Calculated properties

## Pd₅Ag₃ (Fmmm)
DFT-PBEsol results
D(E) averaged from about 0.2 eV below to about 0.2 eV above E_F: 0.796 states/eV per atom

## Cs₂RbTcO₄ (I4̄2m)
SG4 results
elastic tensor component C44: 10.80 GPa
highest zone-center phonon frequency of the computed cell: 781.4 cm⁻¹
ν (Hill average): 0.340
isotropic aggregate V_P: 2.823 km s⁻¹
polycrystalline transverse sound velocity: 1.391 km s⁻¹
Θ_D (elastic): 162.2 K

## Rb₂SrSn₂Se₄ (C2/m)
PET-OMat-S (machine-learned potential) results
lowest zone-center optical phonon frequency (negative if imaginary): 23.39 cm⁻¹

## NiTa₂Se₆, point defect Br_Se (site 2 of 3) in a sheet, 1 out of 18
DFT-HSE06 results
remark: doubtful
workfunction: 5.08 eV